First-principles data

1. MgScGa in P63/mmc, (10-10) surface, 16.4 Å film: DFT-PBEsol surface energy 1.7 J/m2
2. Co4NiV in C2/m: DFT (r2SCAN) (remark: doubtful) mean distance from Ni to its 12 nearest neighbours 2.483 Å, mean distance from Co to its 12 nearest neighbours 2.496 Å
3. CaInMg in Pnma, (001) surface plane, 8.7 Å thick layer: hybrid DFT (HSE06) work function 3.2 eV
4. ordered Cs1.5K0.5AgSb0.5As0.5 in Pm: DFT (r2SCAN) bulk modulus 17 GPa